First-principles data

BaLaCu2Zn2 [P-3m1] | DFT (PBEsol) | elastic constant C33 48.66 GPa | elastic constant C44 16.24 GPa | Drude plasma energy (mean over directions) 4.389 eV | Drude plasma energy (in the basal plane) 4.894 eV | Drude plasma energy (along c) 3.143 eV | resistivity times mean free path, ρλ (mean over directions) 14.43 10⁻¹⁶ Ω m²
MgSn4Se5 [R-3m] | DFT (PBEsol) | elastic constant C33 82.55 GPa | elastic constant C44 43.94 GPa | Poisson's ratio (Hill average) 0.282 | longitudinal speed of sound in a polycrystal 4.041 km/s | transverse speed of sound in a polycrystal 2.226 km/s | elastic Debye temperature 251.5 K
NbPt₄ [No. 87] | DFT (PBEsol) | elastic constant C33 387.6 GPa | elastic constant C44 136.6 GPa | Poisson's ratio (Hill average) 0.333 | longitudinal speed of sound in a polycrystal 4.714 km/s | transverse speed of sound in a polycrystal 2.360 km/s | elastic Debye temperature 317.3 K
IrPt₃ [No. 123] | DFT (PBEsol) | elastic constant C33 403.9 GPa | elastic constant C44 118.0 GPa | Poisson's ratio (Hill average) 0.359 | longitudinal speed of sound in a polycrystal 4.489 km/s | transverse speed of sound in a polycrystal 2.108 km/s | elastic Debye temperature 287.8 K
LaCoIrGe₂ [No. 119] | r2SCAN meta-GGA | elastic constant C33 166.7 GPa | elastic constant C44 90.62 GPa | Poisson's ratio (Hill average) 0.250 | longitudinal speed of sound in a polycrystal 4.843 km/s | transverse speed of sound in a polycrystal 2.796 km/s | elastic Debye temperature 352.9 K
InCdBiBr6 [P312] | DFT (PBEsol) | elastic constant C33 15.61 GPa | elastic constant C44 6.77 GPa | highest zone-centre vibration of the computed cell 149.8 cm⁻¹ | Poisson's ratio (Hill average) 0.354 | longitudinal speed of sound in a polycrystal 2.193 km/s | transverse speed of sound in a polycrystal 1.043 km/s
MgZr₄Ag [No. 123] | DFT (PBEsol) | elastic constant C33 100.0 GPa | elastic constant C44 48.27 GPa | Drude plasma energy (mean over directions) 4.037 eV | Drude plasma energy (in the basal plane) 4.101 eV | Drude plasma energy (along c) 3.907 eV | resistivity times mean free path, ρλ (mean over directions) 11.72 10⁻¹⁶ Ω m²
Ta₂W₄Ti [No. 166] | DFT (PBEsol) | elastic constant C33 384.5 GPa | elastic constant C44 80.62 GPa | Poisson's ratio (Hill average) 0.351 | longitudinal speed of sound in a polycrystal 4.660 km/s | transverse speed of sound in a polycrystal 2.231 km/s | elastic Debye temperature 295.5 K